First-principles data

Q: What does optPBE-vdW give for the ordered Cd$_{0.8}$Zn$_{0.2}$Se$_{0.2}$Te$_{0.8}$ (100) surface [I$\bar{4}$m2] (6.7 Å slab)?
A: The electron affinity is 4.20 eV.

Task: estimate the HSE12+SOC result for the (100) surface of Fr5HF4 [I4/m] (9.7 Å film) (remark: doubtful: it includes the strain energy of another functional's geometry).
Answer: specific surface energy 0.15 J/m²